First-principles data

The recoil ejection of O from the surface of initially bare Ru(10-10), then modified (added O: 8.7 per nm²) (kick along the outward normal to the O atom, which has 3 O-Ru bonds to the surface and is outermost, 0.92 nm² cell at 0 K) was studied in DFT (r2SCAN) (remark: this method missed its lab check on differences between elements' cohesive energies), where its neutral O removal energy at frozen geometry equals 5.38 eV.
Within transition-state theory on RPBE//r2SCAN+rVV10, the etch step *Al + *OH + HF(g) + H2O(g) → *Al-F + H2O(g) + H2O(g) (HF turning OH into H2O, with H2O as the proton's relay) on AlN(10-10) passivated with a single OH on every outermost Al and a single H on every outermost N (in-plane cell area of 0.93 nm²) (remark: not checked against measurements; the surface is metastable, as it has a lower form) is found to have a log₁₀ of the surface reaction rate constant k (s⁻¹) from the adsorbed state at 25 °C of 4.4, a log₁₀ of the surface reaction rate constant k (s⁻¹) from the adsorbed state at 250 °C of 7.8 and a log₁₀ of the surface reaction rate constant k (s⁻¹) from the adsorbed state at 600 °C of 9.6.
a free-standing (111) slab of polar orthorhombic (Pca21) HfO2 with 8 cation layers (polar along c, each face carrying 4 × 2 F in place of 4 O per 45 Å²) was studied in LDA on r2SCAN+rVV10 geometries (remark: not checked against measurements; includes the effect of the field from its faces' net charge), where its E_form referenced to monoclinic P21/c bulk and free molecular HF and H2O at 0 K equals -105.8 meV per cation.
Within r2SCAN+rVV10, the reaction Al(SCH3)2* + F* → Al vacancy + AlF(SCH3)2(g) at a top Al atom (originally bonded to 3 O and 3 F) on fluorinated α-Al2O3(0001), with 15.3 F per nm² (1.37 nm² cell) (remark: not checked against measurements; a state may be metastable) is found to have an E_des of the etch product of 2.65 eV.
An O atom (bonded to 2 Ga and 2 Zn; 2.85 Å from the defect) at interstitial H (charge -1; as a hydroxyl; nearest metals Zn at 2.4 Å, Ga at 2.6 Å, In at 2.7 Å, In at 2.8 Å and Ga at 3.0 Å) in a-In–Ga–Zn–O with cation ratio In:Ga:Zn = 2:3:1 was studied in DFT (r2SCAN) (remark: not checked against measurements; a learned potential made the glass; it may ionize in a larger cell; metals trap two of the electrons, and in HSE06 such forms are almost never as stable as charge +1; without the cell's charged background, about 0.2 eV higher per unit of positive charge; with the core hole its sign may differ), where its initial-state O 1s core-level binding energy shift relative to the O average in the defect-free film equals 0.30 eV and its ΔE_B(O 1s, initial state) with respect to the same site in the defect-free cell equals -0.25 eV.
A Sn atom (in a molecule with no bond to the surface; bonded to 4 N) of intact adsorbed Sn(NMe2)4 on α-cristobalite SiO2(101) surface with 2.4 OSi(CH3)3 and 2.4 OH groups per nm² (adsorbate coverage of 0.61 per nm²) was studied in PBEsol ΔSCF on r2SCAN+rVV10 geometries (remark: not checked against measurements; one of several forms of this termination; at best metastable, as a reacted form is lower), where its core-level shift ΔE_B of Sn 3d5/2 referenced to Sn bonded to 4 N in isolated TDMASn molecules equals -0.32 eV.
An oxygen vacancy defect next to a hafnium-for-zirconium substitution in monoclinic zirconium(IV) oxide (charge 0, on the O site with 4 Zr at 2.15 to 2.27 Å, atom: O with 1 Hf at 2.11 Å and 3 Zr at 2.15 to 2.32 Å, 2.1 Å from the defect) was studied in DFT (r2SCAN) (remark: the vacancy's electrons may be shared out unevenly), where its ground-state q_Bader(O) equals -1.38 e and its change in O Bader charge relative to the perfect crystal equals -0.02 e.
Within HISS, a hydrogen interstitial next to a native carbon interstitial in 4H-carborundum (spin-polarized, total moment 1 μB at charge state 0 and 0 μB at charge state -1, not the lowest-energy structure but a metastable one at charge state -1) (remark: this method missed its lab check) is found to have a trap level E_t − E_v (0/1-) of 3.13 eV and a trap depth E_c − E_t (0/1-) of 0.55 eV.
Within hybrid DFT (HSE06), interstitial O near the interface of amorphous Al2O3 on amorphous In3GaZn2O8 (1.4 Å into the amorphous Al2O3 from interface 2, bonded to 1 Al + 2 O at charge +2, bonded to 3 Al + 1 In at charge -2) (remark: one site in one model; the glass itself may hold the carrier; this method missed its lab check) is found to have a defect level (+1/0) above E_V of a-In3GaZn2O8 of 0.17 eV, a (+1/0) charge transition level below the CBM of amorphous In3GaZn2O8 of 2.09 eV, a defect level (+1/0) above E_V of a-Al2O3 of 0.61 eV and a (+1/0) charge transition level below the CBM of amorphous Al2O3 of 4.83 eV.
A silicon-for-antimony substitution in zinc-blende gallium(III) antimonide (charge -1, Td symmetry, local vibrational mode: the only one, 3-fold degenerate) was studied in DFT (r2SCAN), where its harmonic vibrational frequency shift on substituting ³⁰Si for the defect's ²⁸Si equals -9.5 cm^-1.
Within RPBE//r2SCAN+rVV10, the etch step (*Si)3SiH + Br(g) → (*Si)3Si• + HBr(g) (Br• taking H) on H/Si(111) at a coverage of one H on every top-layer Si atom (in-plane cell area of 1.15 nm²) (remark: r2SCAN+rVV10 missed its lab check on barriers; a barrierless path may exist; semilocal DFT tends to lower or remove radicals' barriers; the saddle may be that of another motion; without the halogen atom's spin-orbit coupling) is found to have a barrier height relative to the separated reactants of -0.60 eV.
Within HSE06 on r2SCAN geometries, a Zn atom (bonded to 4 O; 3.82 Å from the defect) at interstitial H (charge -1; as H on metal; nearest metals Ga at 1.5 Å, Ga at 3.3 Å, Zn at 3.3 Å, Ga at 3.3 Å and Ga at 3.4 Å) in amorphous gallium-zinc oxide (2:1 Ga:Zn) (remark: such values missed their lab check; a learned potential made the glass; usually not the lowest form at this charge; includes a lasting rearrangement of the glass; the sign means little, as η is near 1) is found to have a zinc-67 quadrupolar coupling C_Q of 9.6 MHz.